Formula  Theory  Remark  Result
dissociation step Mo(NH$_{2}$)I$_{2}$(ad) → MoI$_{2}$(ad) + NH$_{2}$(ad) on β-Mo$_{2}$N(001) with mixed Mo/N termination  rev-vdW-DF2  the program warned about an electronic state; the barrier may be far too high, as the path may not begin at the reactant's lowest pose  length of the breaking Mo-N bond in the transition state 3.16 Å; imaginary frequency of the transition state (magnitude, rigid slab) 135 cm⁻¹; q$_{ads}$(TS), net Bader charge -0.88 e; ΔE$_{ZPE}$‡ for the forward reaction -0.05 eV
the reaction Mo((CH3)3CN)2Cl2* → Mo((CH3)3CN)Cl2* + (CH3)3CN* on Mo(110)  rev-vdW-DF2  the barrier may be far too high, as the path may not begin at the reactant's lowest pose; it probably has a faster way to split; further bonds break past the saddle  length of the breaking Mo-N bond in the transition state 2.80 Å; imaginary frequency of the transition state (magnitude, rigid slab) 79 cm⁻¹; q$_{ads}$(TS), net Bader charge -2.18 e; ΔE$_{ZPE}$‡ for the forward reaction -0.01 eV
reaction Mo(N(CH3)2)3* → Mo(N(CH3)2)2* + N(CH3)2* on Si-terminated hexagonal MoSi2(10-11)  rev-vdW-DF2  the saddle has no imaginary mode on a rigid slab  length of the breaking Mo-N bond in the transition state 2.87 Å; q$_{ads}$(TS), net Bader charge -0.90 e; ΔE$_{ZPE}$‡ for the forward reaction -0.01 eV